Calculated properties

optB88-vdW on rev-vdW-DF2 geometries predicts that an ordered monolayer of the alkyne C6H10 (R-C≡CH → RCC* + ½ H2, R = butyl) on bare Ag(111) (5.56 molecules per nm², 2 per cell) (remark: this kind of calculation missed its lab check; such changes were mostly too negative; noisy by about 0.05 eV) has a ΔΦ of -1.70 eV.
optB88-vdW on rev-vdW-DF2 geometries predicts that an ordered monolayer of the carboxylic acid C19H38O2 (R-COOH → RCOO* + H*, R = octadecyl, H* on a surface anion) on pristine (001) facet of monoclinic-phase ZrO2 (surface density 2.48 molecules per nm², 2 in each cell) (remark: this kind of calculation missed its lab check; such changes were mostly too negative; the surface may rebuild to a lower form; includes a rearrangement of the surface) has a ΔWF upon coating (vacuum-level offset, band bending not included) of -1.26 eV.
rev-vdW-DF2 gives an ordered monolayer of the alkyne C14H26 (R-C≡CH → RCC* + ½ H2, R = dodecyl) on pristine (111) facet of Ni (surface density 3.85 molecules per nm², 1 in each cell) (remark: this kind of calculation missed its lab check; such changes were mostly too negative) a ΔΦ of -1.41 eV.
optB88-vdW on rev-vdW-DF2 geometries predicts that an ordered monolayer of the thiol C11H24OS (R-SH → RS* + ½ H2, R = 11-hydroxyundecyl) on pristine (111) facet of Al (surface density 3.63 molecules per nm², 1 in each cell) (remark: this kind of calculation missed its lab check; such changes were mostly too negative; noisy by about 0.05 eV; a thicker slab binds a little more weakly) has a ΔΦ of -1.23 eV.
r2SCAN+rVV10 on rev-vdW-DF2 geometries predicts that an ordered monolayer of the phosphonic acid C6H6F9O3P (R-PO(OH)2 → RPO3H* + ½ H2, R = 1H,1H,2H,2H-perfluorohexyl) on bare Ta(110) (3.26 molecules per nm², 1 per cell) (remark: this kind of calculation missed its lab check; such changes were mostly too negative) has a ΔΦ of -2.43 eV.
r2SCAN+rVV10 on rev-vdW-DF2 geometries gives an ordered monolayer of the silanetriol C12H28O3Si (O-H* + R-Si(OH)3 → O-Si(OH)2R* + H2O, R = dodecyl) on hydroxylated rutile SnO2(110), with 4.7 terminal OH and 4.7 bridging OH per nm² (surface density 4.66 molecules per nm², 2 in each cell) (remark: this kind of calculation missed its lab check; sensitive to the slab's thickness; such changes were mostly too negative; the silanes aren't cross-linked; includes a rearrangement of the surface) a ΔWF upon coating (vacuum-level offset, band bending not included) of 0.15 eV.
r2SCAN+rVV10 on rev-vdW-DF2 geometries gives an ordered monolayer of the phosphonic acid C18H39O3P (R-PO(OH)2 → RPO3* + H2, R = octadecyl) on pristine (111) facet of Pt (surface density 3.75 molecules per nm², 1 in each cell) (remark: this kind of calculation missed its lab check; such changes were mostly too negative) a ΔΦ of -1.33 eV.
r2SCAN+rVV10 on rev-vdW-DF2 geometries predicts that an ordered monolayer of the phosphonic acid C6H6F9O3P (R-PO(OH)2 → RPO3H* + ½ H2, R = 1H,1H,2H,2H-perfluorohexyl) on pristine (100) facet of Cu (surface density 2.63 molecules per nm², 1 in each cell) (remark: this kind of calculation missed its lab check; such changes were mostly too negative) has a ΔΦ of -0.71 eV.